First-principles data

MnPt5 (C2/m), neutral Mn-on-Pt antisite (site 3 of 3), 36-atom host supercell, Mn-rich regime
functional: r2SCAN meta-GGA
formation enthalpy: -1.75 eV

NbPd14Ag (P4/mmm), neutral Nb-on-Pd antisite (site 5 of 5), 32-atom supercell, elemental reference states
functional: DFT (PBEsol)
formation enthalpy: -1.68 eV

CdZn5SSe5 (Cm), neutral S-on-Se antisite (site 5 of 5), 36-atom cell, from the pure elements
functional: DFT (PBEsol)
formation enthalpy: -0.22 eV

Sc2Se3 (P-31c), neutral O interstitial, 40-atom cell, Se-rich
functional: DFT (PBEsol)
formation enthalpy: -1.66 eV

In4Ga3As7 (P1), neutral As vacancy (site 2 of 7), 28-atom supercell, elemental reference states
functional: r2SCAN meta-GGA
formation enthalpy: 3.09 eV

ordered Zr0.2Ti0.8Fe (P4/mmm), neutral Zr vacancy, 40-atom supercell, elemental reference states
functional: r2SCAN meta-GGA
remark: doubtful
formation enthalpy: 3.26 eV

SnGe6Se3Te4 (Cm), neutral Ge vacancy (site 4 of 6), 42-atom cell, from the pure elements
functional: OFR2
remark: doubtful: it includes the strain energy of another functional's geometry
formation enthalpy: 0.60 eV

In5Ga3TeSe7 (Pm), neutral Ga-on-Se antisite (site 4 of 7), 32-atom cell, from the pure elements
functional: HSE06+D3(BJ)
remark: doubtful: it includes the strain energy of another functional's geometry
formation enthalpy: 3.37 eV